compound	system	functional	remark	result
a-InGaZnO4 cooled at a rate of 3 × 10¹² K/s	O atom (bonded to 1 In, 2 Ga and 1 Zn at 1.89 to 2.45 Å), defect-free, melt-quenched sample 4	r²SCAN with semicore states	such values missed their lab check; a learned potential made the glass	NQCC C_Q for ¹⁷O 3.11 MHz
gaseous RuCpH(CO)2⁻	doublet, anion of: dicarbonyl(cyclopentadienyl)hydridoruthenium	ωB97X-D3(BJ)	the ion is at best metastable	Hirshfeld spin population on the Cp ligand 0.18; Hirshfeld ρs of the terminal H at the central Ru 0.00; minimum Hirshfeld spin population on a single CO ligand 0.14; maximum net Hirshfeld spin population (α − β) on one metal-bound CO 0.30